Cu$_{2}$Al$_{7}$ (space group P-31m, no. 162), lattice fixed to that of Ag$_{2}$Al$_{7}$
functional: hybrid DFT (HSE06)
calculated VBM–CBM gap: 0.00 eV

LuAlTa$_{2}$O$_{8}$ (space group P2/m, no. 10)
functional: RS-DDH
calculated VBM–CBM gap: 4.44 eV

CdIn$_{2}$SnO$_{6}$ (space group R3, no. 146), +3% strain along the [1-100] axis, no transverse cell relaxation
functional: hybrid DFT (HSE06)
calculated VBM–CBM gap: 2.35 eV

Li2BiSbTe4 (space group P2/m)
functional: hybrid DFT (HSE06)
calculated VBM–CBM gap: 1.32 eV

Zr2GeSnO8 (space group I-4)
functional: r2SCAN+rVV10
calculated VBM–CBM gap: 4.30 eV

YIn$_{2}$Al (space group P4/mmm, no. 123)
functional: HSE12s
calculated VBM–CBM gap: 0.00 eV

ScBiS$_{3}$ (space group R3c, no. 161), +1.6% strain applied along the [1-100] axis
functional: r2SCANh
calculated VBM–CBM gap: 2.48 eV

Ta$_{2}$CrFe (space group Fm-3m, no. 225)
functional: r2SCAN+rVV10
calculated VBM–CBM gap: 0.00 eV

rhombohedral NiF$_{3}$ (space group R-3c, no. 167)
functional: rMS-RPBEl
calculated VBM–CBM gap: 0.00 eV

ordered In$_{0.25}$Al$_{0.75}$P$_{0.5}$Sb$_{0.5}$ (space group P-4m2, no. 115)
functional: GW (G0W0@r2SCAN)
calculated VBM–CBM gap: 1.87 eV

CsCaSbCl6 (space group P312)
functional: DFT-PBEsol
calculated VBM–CBM gap: 3.51 eV

2H-AgAlO$_{2}$
functional: DFT-PBEsol
calculated VBM–CBM gap: 1.54 eV
lab value: AgAlO2 (β, cristobalite type): band gap 2.95 eV